Computed values

rhombohedral Hf$_{2}$MgC(11$\bar{2}$0) surface (space group R3m), slab thickness = 9.8 Å by BEEF-vdW -> work function 3.5 eV
cubic Al$_{2}$CuRu(110) surface (space group Fm$\bar{3}$m), slab thickness = 6.3 Å by DFT-r2SCAN -> work function 4.8 eV
tetragonal AuPd$_{4}$Nb$_{5}$(101) surface (space group P4/mmm), slab thickness = 11.1 Å by DFT-PBEsol -> work function 4.3 eV
Al$_{5}$NiRh$_{2}$Ru$_{2}$, (110)-oriented film, approximately 8 Å thick, with Pt on the outermost Ru sites by DFT-HSE06 -> work function 4.9 eV